When a Zn atom (neighbours O at 1.91, 1.97 and 1.99 Å; nearest metal In at 3.00 Å; 1.96 Å from the defect) at an O vacancy holding one H (charge 0; as H on metal; the missing O was bonded to 1 In, 1 Ga and 1 Zn; nearest metals In at 1.8 Å, Zn at 2.0 Å, Ga at 2.3 Å, In at 3.7 Å and Zn at 4.1 Å) in low-density amorphous InGaZnO4 (4.75 g/cm³) is calculated with HSE06 on r2SCAN geometries (remark: a learned potential made the glass; this form is never the stable one in HSE06), the net s spin on the atom (in its PAW sphere) is 0.019 electrons, the net p spin on the atom (in its PAW sphere) is 0.025 electrons and the net d spin on the atom (in its PAW sphere) is 0.008 electrons.